{"compound": "(2×2)-O/Ru(0001) (0.25 ML, hcp hollow)", "system": "O atom (bonded to H and C, and to Ru of the surface; donating an H bond to O) of intact adsorbed iPrOH, adsorbed at an areal density of 0.99/nm²", "method": "r2SCAN ΔSCF on r2SCAN+rVV10 geometries", "remark": "not checked against measurements", "core-level O 1s binding-energy shift (relative to O bonded to H and C in gaseous iPrOH, after adding the adsorbate-free surface's work function) [eV]": -0.34, "initial-state part of the O 1s shift (relative to O bonded to H and C in gaseous iPrOH, after adding the adsorbate-free surface's work function) [eV]": 2.52, "final-state (screening) part of the O 1s shift (relative to O bonded to H and C in gaseous iPrOH, after adding the adsorbate-free surface's work function) [eV]": -2.86}
{"compound": "diamond cubic silicon", "system": "pair made of a substitutional Zn impurity and a substitutional Zn impurity (Zn_Si–Zn_Si), charge +1, spin 1/2, about C2h symmetry, nucleus: Si with 3 Si at 2.34 to 2.36 Å and 1 Zn at 2.37 Å, with the most spin, mean of 2 alike", "method": "HSE", "remark": "probably depends on the cell's size; sensitive to the k-mesh", "site spin magnetisation (Voronoi-cell integration) [electrons]": 0.103, "atomic s spin population ρs (PAW sphere) [electrons]": 0.004, "PAW-sphere p spin population of the atom [electrons]": 0.046, "d contribution to the site's PAW-sphere spin magnetisation [electrons]": 0.001}